Calculated properties

According to r²SCAN, from the Fermi surface, hexagonal YReC$_2$ [#194] has an average unscreened plasma frequency of 2.63 eV. At the r²SCAN, from the Fermi surface level, hexagonal Y$_5$Pt$_3$ [#193] shows an average unscreened plasma frequency of 2.47 eV. At the r²SCAN+rVV10, from the Fermi surface level, CaCuZnSi2 [I-4m2] shows an average unscreened plasma frequency of 4.96 eV. According to r²SCAN+D4, from the Fermi surface, Ta2Te [P4/mmm] has an average unscreened plasma frequency of 3.37 eV. At the r²SCAN, from the Fermi surface level, tetragonal TaOs [#123] shows an average unscreened plasma frequency of 7.08 eV. According to r²SCAN+rVV10, from the Fermi surface, h-ZrRuAs has an average unscreened plasma frequency of 2.77 eV. At the r²SCAN, from the Fermi surface level, orthorhombic HfNbB$_4$ [#71] shows an average unscreened plasma frequency of 6.63 eV. At the r²SCAN+rVV10, from the Fermi surface level, tetragonal RbIn$_4$ [#139] shows an average unscreened plasma frequency of 4.52 eV. At the r²SCAN+rVV10, from the Fermi surface level, hexagonal BaAu$_2$ [#191] shows an average unscreened plasma frequency of 4.19 eV. At the r²SCAN+rVV10, from the Fermi surface level, rhombohedral InHfS$_2$ [#166] shows an average unscreened plasma frequency of 4.40 eV. According to r²SCAN+rVV10, from the Fermi surface, trigonal Tl$_2$MgCl$_2$ [#164] has an average unscreened plasma frequency of 5.06 eV. According to r²SCAN, from the Fermi surface, NbNi3 [Pmmn] has an average unscreened plasma frequency of 3.45 eV. According to r²SCAN+rVV10, from the Fermi surface, Nd2SbTe3 [P-4m2] has an average unscreened plasma frequency of 4.80 eV. According to r²SCAN+rVV10, from the Fermi surface, rhombohedral Sr$_2$Ag$_2$Te [#166] has an average unscreened plasma frequency of 3.34 eV. According to r²SCAN, from the Fermi surface, antiperovskite Ni$_3$PdN has an average unscreened plasma frequency of 4.44 eV. According to r²SCAN+rVV10, from the Fermi surface, tetragonal Ni$_8$Bi$_8$SI [#75] has an average unscreened plasma frequency of 2.46 eV. According to r²SCAN+rVV10, from the Fermi surface, trigonal Sr$_4$IrPt$_3$ [#164] has an average unscreened plasma frequency of 3.05 eV. At the r²SCAN, from the Fermi surface level, Y3Tc3Ga8 [Immm] shows an average unscreened plasma frequency of 2.84 eV. According to r²SCAN+rVV10, from the Fermi surface, orthorhombic SrCaPd$_{10}$H [#65] has an average unscreened plasma frequency of 3.72 eV. At the r²SCAN, from the Fermi surface level, cubic FeIr [#221] shows an average unscreened plasma frequency of 2.11 eV. According to r²SCAN, from the Fermi surface, rhombohedral Sr$_3$Ag$_2$Te$_2$ [#166] has an average unscreened plasma frequency of 2.16 eV. According to PBE, from the Fermi surface, rhombohedral PdGaO$_2$ [#166] has an average unscreened plasma frequency of 3.65 eV. At the r²SCAN, from the Fermi surface level, hexagonal ThCo$_3$Ni$_2$ [#191] shows an average unscreened plasma frequency of 3.15 eV. According to r²SCAN, from the Fermi surface, triclinic TaNb$_4$Te$_4$ [#2] has an average unscreened plasma frequency of 1.66 eV.